Task: estimate the HSE06 result for an Ir_Co center in Ga5CoU [P4/mmm, tetragonal] (1 in 4).
Answer: near-Fermi-level density of states (DOS, window half-width ≈ 0.4 eV) 0.400 states/eV per atom

Q: What does r2SCAN+SOC give for BaSn3 [I4/mmm]?
A: The near-Fermi-level density of states (DOS, window half-width ≈ 0.4 eV) is 0.462 states/eV per atom.